Calculations on TaVPt2 (space group Cmmm) with DFT-r2SCAN yield a largest sphere-integrated spin magnetic moment of 1.61 μB.
With r2SCAN+U, we obtain for TlU₃O₉ (space group Cmmm, No. 65) a largest sphere-integrated spin magnetic moment of 0.90 μB.
With DFT-r2SCAN, we obtain for UPd₂Ge₂ (space group I4/mmm, No. 139) a largest sphere-integrated spin magnetic moment of 2.56 μB. In the lab, it shows an ordered moment of 2 μB (ThCr2Si2 type, for U).
With DFT-r2SCAN, we obtain for Co₄AuAl₅ (space group P4/mmm, No. 123) a largest sphere-integrated spin magnetic moment of 0.75 μB.
With DFT-r2SCAN, we obtain for La₂Fe₂B₂C (space group C2/m, No. 12) a largest sphere-integrated spin magnetic moment of 1.06 μB.
Calculations on Ca₃BiRu₄O₁₄ (space group R3̄m, No. 166) with DFT-r2SCAN yield a largest sphere-integrated spin magnetic moment of 1.41 μB.
With DFT-r2SCAN, we obtain for CoZn₅ (space group P6̄2m, No. 189) a largest sphere-integrated spin magnetic moment of 1.30 μB.
With r2SCAN+U, we obtain for BaMnSi₃O₉ (space group P6̄c2, No. 188) a largest sphere-integrated spin magnetic moment of 2.58 μB and a stabilization energy of the best altermagnetic state over the best competing magnetic state of -0.6 meV per magnetic atom.
With DFT-r2SCAN, we obtain for CaCo₆Ga₁₂ (space group R3̄m, No. 166) a largest sphere-integrated spin magnetic moment of 0.72 μB.
With DFT-r2SCAN, we obtain for BiSc₂NpO₈ (space group Cmmm, No. 65) a largest sphere-integrated spin magnetic moment of 1.08 μB.
Calculations on SrFeIO₆ (space group P312, No. 149) with DFT-r2SCAN yield a largest sphere-integrated spin magnetic moment of 3.93 μB.
Calculations on LiPdGaF6 (space group P-31c) with DFT-r2SCAN yield a largest sphere-integrated spin magnetic moment of 1.47 μB, an average spin splitting within 1 eV below the valence band maximum of 0.004 eV, a mean spin-splitting energy over the first 1 eV of the unoccupied bands of 0.005 eV and a stabilization energy of the best altermagnetic state over the best competing magnetic state of 2.9 meV per magnetic atom.
Calculations on AgHf₂TeO₈ (space group Cmmm, No. 65) with DFT-r2SCAN yield a largest sphere-integrated spin magnetic moment of 0.44 μB.
Calculations on Mn2RhIr (space group I4/mmm) with DFT-r2SCAN yield a largest sphere-integrated spin magnetic moment of 3.53 μB.
Calculations on Na₃LaCe₂Se₆ (space group C2/m, No. 12) with r2SCAN+rVV10 yield a largest sphere-integrated spin magnetic moment of 1.01 μB.
With DFT-r2SCAN, we obtain for Sc₈AgGa₂ (space group C2/m, No. 12) a largest sphere-integrated spin magnetic moment of 0.31 μB.